Calculated properties

MS1 gives AgPt₃Au₄Al₈ (P1) (remark: doubtful: it includes the strain energy of another functional's geometry) a ΔE_mix vs. P1̄ AgAuAl₂ and P1̄ PtAuAl₂ of -7.922 meV per atom.
AM05 gives AgPtAu₂Al₄ (P2₁) (remark: doubtful: it includes the strain energy of another functional's geometry) a ΔE_mix vs. P1̄ AgAuAl₂ and P1̄ PtAuAl₂ of 3.336 meV per atom.
GGA-PBEsol predicts that Ag₃PtAu₄Al₈ (P1) (remark: doubtful: the cell and its end members may not have kept one structure) has a ΔE_mix vs. P1̄ AgAuAl₂ and P1̄ PtAuAl₂ of 1.811 meV per atom.